First-principles data

According to HSE06+D3, a two-dimensional crystal of Ga2 S1 Se1 (Pmn2_1, no. 31) (1-layer-thick film) has an electron affinity of 3.5 eV. At the PET-OMAD-S (machine-learned potential) level, Cu5 Ge1 Pd6 (Cmmm, no. 65) shows a lowest optical phonon at the zone centre (negative if imaginary) of 25.73 cm⁻¹. At the DFT (PBEsol) level, Ag4 Sc1 Ti1 (P4/mmm, no. 123) shows a formation energy of -0.2 eV/atom. According to DFT-LDA, a Cl-on-S substitution (Cl(S)) in a sheet of O6 S2 Sr1 (with 25% chlorine) (remark: doubtful) has an ionization potential of 6.4 eV. According to HSE12s, a neutral Te-on-Au antisite in tetragonal Co₂AuTe₄ (I4₁/amd, tetragonal) (calculated in a cell of 28 atoms) has a density of states within about 0.4 eV of the Fermi level of 0.190 states/eV per atom. According to r2SCAN+SOC, Au1 In1 Mg1 (F-43m, no. 216) has a formation energy of -0.5 eV/atom. According to r2SCAN meta-GGA, Au1 In1 Ni4 Zn2 (Cmmm, no. 65) has a density of 10.71 g/cm³, a mean distance to the nearest neighbour of 2.599 Å, a mean distance from Au to its 12 nearest neighbours of 2.656 Å and a mean distance from In to its 12 nearest neighbours of 2.660 Å. At the TM level, Hf2ZrC3 (P-3m1) shows a density of states within about 0.4 eV of the Fermi level of 0.149 states/eV per atom. According to HISS+SOC, a two-dimensional crystal of Bi2 I2 S1 Te1 (Pm, no. 6) (2-layer stack) (remark: doubtful) has an electron affinity of 6.0 eV. According to DFT (PBEsol), the (110) surface of Mg4Pd5Au (P4/mmm) (4.5 Å film) has a work function of 4.2 eV. At the r2SCAN+rVV10+SOC level, a neutral vacant Au site (Va(Au)) (site 3 of 3) in Au4 Ga1 La2 Si3 (P-4m2, no. 115) (30-site supercell) shows a density of states within about 0.4 eV of the Fermi level of 0.376 states/eV per atom. At the DFT-LDA level, Bi1 Ni1 Sn1 (11-20) (R-3m, no. 166) (8.5 Å thick film) (remark: doubtful: it includes the strain energy of another functional's geometry) shows a surface energy of 1.0 J/m2. At the DFT-LDA level, a Zn-on-In substitution (Zn(In)) in In2 Sn1 Te1 (I-42d, no. 122) (1 out of 16) (remark: doubtful: it includes the strain energy of another functional's geometry) shows a substitution energy of 0.4 eV. According to PET-OMat-S (machine-learned potential), PtAu2 (P-3m1) has a formation energy of 0.0 eV/atom. According to DFT (PBEsol), Al1 Ir1 Mg1 Rh1 (110) (F-43m, no. 216) (8.5 Å thick film) has a surface energy of 2.2 J/m2. According to r2SCAN meta-GGA, Mo1 Rh2 (001) (Pnma, no. 62) (16.4 Å thick film) has a surface energy of 3.0 J/m2.